Calculated properties

Formula	Case	Theory	Remark	Initial-state indium 1s core-electron binding energy minus its mean value in the film without defects [eV]	Initial-state In 1s core-level shift (CLS) from the same atom's binding energy in the pristine structure [eV]
a-InGaZnO4 (cooling rate 3 K/ps)	In atom (bonded to 6 O; to 5 O without the defect; 3.35 Å from the defect) at interstitial H (charge -1; as H on metal; nearest metals Zn at 1.6 Å, In at 1.8 Å, In at 3.4 Å, In at 3.4 Å and Zn at 3.4 Å)	r²SCAN	not checked against measurements; a learned potential made the glass; usually not the lowest form at this charge; includes a lasting rearrangement of the glass; without the cell's charged background, about 0.2 eV higher per unit of positive charge; with the core hole its sign may differ	-0.41	0.09